Computed values

[the study of adsorption in HSE06+D4 (starting from r2SCAN's structures)] TiAl2 [C2/m, #12], (001)-oriented surface: adsorption energy of hydrogen from HSE06 with the D4 dispersion correction = -0.65 eV, adsorption energy of nitrogen from HSE06 with the D4 dispersion correction = -1.70 eV, HSE06+D4 adsorption energy difference (H minus N) = 1.05 eV
[r2SCAN] Ti3CrC4 [I4/mmm, #139]: mass density = 5.16 g/cm^3, cohesive energy (E_coh) = 6.67 eV per atom, density of states at the Fermi energy = 0.337 per eV per atom
[vdW-DF3-opt2] Tl2Ge5S6 [P21/c]: average volume per atom = 23 Å³/atom
[r2SCAN+rVV10] Bi3Sb2Cl15 [Cc, #9]: computed electronic band gap = 3.1 eV
[r2SCAN] VMn5RhIr5Pd [I4mm]: mass density = 13.91 g/cm^3, decomposition energy (negative if stable) = 57 meV/atom, cohesive energy (E_coh) = 5.52 eV per atom, density of states at the Fermi energy = 0.62 per eV per atom
[r2SCAN] Ga3RhO6 [C2/m, #12]: ΔE_f = -1.8 eV per atom
[evGW0] Ge11Si5O32 [P-4, #81]: computed electronic band gap = 8.4 eV
[r2SCAN] AuHf30SbC15TeBr28 [Cm, #8]: average volume per atom = 26 Å³/atom
[HSE06] Cs4SnSe4 [P-43n, #218]: computed electronic band gap = 3.0 eV
[r2SCAN+rVV10] Hg2AlBr5 [P2_1, #4]: bulk modulus B_0 = 9 GPa
[r2SCAN] Lu8O11 [P1, #1]: average volume per atom = 15 Å³/atom
[r2SCAN] Mg2Ni3Si [P4132]: modulus of rigidity (G) = 72 GPa, Young's modulus = 184 GPa
[r2SCAN] VWSb [I4/mmm, #139]: computed electronic band gap = 0.0 eV
[r2SCAN] SrNiO2 [R-3, #148], (11-20)-oriented surface, non-spin-polarized: surface energy per unit area = 0.5 J/m²
[r2SCAN] Ti6RhGa [Pm-3]: magnetization M = 0.5 Bohr magnetons per atom
[r2SCAN] BaIrIn6 [P4/mmm, #123]: average volume per atom = 26 Å³/atom